{"compound": "YTa2O5N", "space_group": "No. 62", "method": "r2SCAN meta-GGA", "density [g/cm^3]": 8.23, "formation energy ΔEcp relative to the most competing phases [meV/atom]": 62, "cohesive energy Ec [eV/atom]": 7.38}
{"compound": "Ba5Pa4O15", "space_group": "No. 165", "method": "r2SCAN meta-GGA", "density [g/cm^3]": 7.43, "formation energy ΔEcp relative to the most competing phases [meV/atom]": 31, "cohesive energy Ec [eV/atom]": 6.86}
{"compound": "KSc4As3Te2", "space_group": "No. 166", "method": "r2SCAN meta-GGA", "density [g/cm^3]": 4.71, "formation energy ΔEcp relative to the most competing phases [meV/atom]": 45, "cohesive energy Ec [eV/atom]": 4.52, "N(EF) [per eV per atom]": 0.09}
{"compound": "CaNd2Os3Si9", "space_group": "No. 107", "method": "r2SCAN meta-GGA", "density [g/cm^3]": 7.17, "formation energy ΔEcp relative to the most competing phases [meV/atom]": 51, "N(EF) [per eV per atom]": 0.31}
{"compound": "RbNa6Zn8InF24", "space_group": "No. 146", "method": "r2SCAN+rVV10", "density [g/cm^3]": 4.52, "formation energy ΔEcp relative to the most competing phases [meV/atom]": 21, "cohesive energy Ec [eV/atom]": 3.85}
{"compound": "CsPaSb2", "space_group": "No. 164", "method": "r2SCAN+rVV10", "density [g/cm^3]": 6.32, "formation energy ΔEcp relative to the most competing phases [meV/atom]": 76, "cohesive energy Ec [eV/atom]": 3.87}
{"compound": "Ru2VSi", "space_group": "Fm-3m", "system": "no spin", "method": "r2SCAN meta-GGA", "density [g/cm^3]": 9.16, "cohesive energy Ec [eV/atom]": 6.08, "N(EF) [per eV per atom]": 1.235}
{"compound": "MgCoAlO4", "space_group": "No. 74", "method": "r2SCAN meta-GGA", "density [g/cm^3]": 4.39, "formation energy ΔEcp relative to the most competing phases [meV/atom]": -1, "cohesive energy Ec [eV/atom]": 5.60}
{"compound": "Mn3O2(TeO3)2", "space_group": "C2", "method": "r2SCAN+rVV10", "density [g/cm^3]": 5.23, "formation energy ΔEcp relative to the most competing phases [meV/atom]": 65, "cohesive energy Ec [eV/atom]": 4.57}
{"compound": "BaGa", "space_group": "Cmcm", "method": "r2SCAN+rVV10", "density [g/cm^3]": 5.03, "cohesive energy Ec [eV/atom]": 3.08, "N(EF) [per eV per atom]": 0.823}
{"compound": "cobalt mononitride", "space_group": "No. 131", "method": "r2SCAN meta-GGA", "density [g/cm^3]": 6.24, "formation energy ΔEcp relative to the most competing phases [meV/atom]": 381, "cohesive energy Ec [eV/atom]": 4.39, "N(EF) [per eV per atom]": 0.32}
{"compound": "InBN2", "space_group": "No. 122", "method": "r2SCAN meta-GGA", "density [g/cm^3]": 6.63, "cohesive energy Ec [eV/atom]": 4.91}